First-principles data

Calculations on a (1 0 0)-oriented surface of ordered Hf0.5Ti0.5O2 (space group I-4m2) (5.8 Å film) with HSE03 yield a VBM depth below vacuum of 7.51 eV.
With PBE+D3(BJ), we obtain for a two-dimensional (2D) nanosheet of 1T-hafnium diselenide (3 layers) a VBM depth below vacuum of 5.44 eV.